Calculated properties

According to TPSS, the Cu_{Nb} defect in C15 NbCr2 (1 in 8) (remark: doubtful: it includes the strain energy of another functional's geometry) has a ΔE_sub of 1.16 eV. At the HSE level, the Li_{Cu} defect (next to 8 Al, 5 Cu and 1 Ir) in IrCo4Cu3Al8 (Pmm2, orthorhombic) (1 in 6) (remark: doubtful) shows a ΔE_sub of 0.04 eV. At the r²SCAN level, the P_{N} defect in Sc4SnBiN2 (P-6m2, hexagonal) (1 in 8) shows a ΔE_sub of 1.46 eV. According to HSE, Hg substituting for Ga in CdGaNO (Pca21) (1 in 8) has a ΔE_sub of 5.52 eV. According to GGA-PBEsol, the Ge_{Co} defect in Mn2CoAl (F-43m, cubic) (1 in 8) (remark: doubtful) has a ΔE_sub of 1.47 eV. At the r²SCAN level, the Ga_{Al} defect in Ti2Cu3Al (P6_3/mmc, hexagonal) (1 in 6) shows a ΔE_sub of -0.01 eV. According to WC, the Ge_{Al} defect in Li5AlS4 (P2_1/m, monoclinic) (1 in 4) (remark: doubtful: it includes the strain energy of another functional's geometry) has a ΔE_sub of 3.04 eV. According to MACE-MPA-0 (machine-learned potential), Sc substituting for Gd (site 1 of 3) in monoclinic Gd2O3 (C2/m) (1 in 12) has a ΔE_sub of 0.34 eV. At the TM level, the Bi_{Sb} defect (site 1 of 2) in Ti11Sb5 (C2, monoclinic) (1 in 10) (remark: doubtful: it includes the strain energy of another functional's geometry) shows a ΔE_sub of 1.29 eV. According to BEEF-vdW, Ta substituting for Fe (next to 4 Fe and 4 Si) in Fe3Si (Fm-3m) (1 in 24) (remark: doubtful: it includes the strain energy of another functional's geometry) has a ΔE_sub of 0.91 eV. According to PET-OMat-S (machine-learned potential), the Sb_{Co} defect (next to 3 B) in Co23B6 (Fm-3m, cubic) (1 in 23) has a ΔE_sub of 2.41 eV. At the HSE level, the Sn_{Sb} defect (site 1 of 2) in In2AsSb (P1, triclinic) (1 in 8) shows a ΔE_sub of 1.21 eV.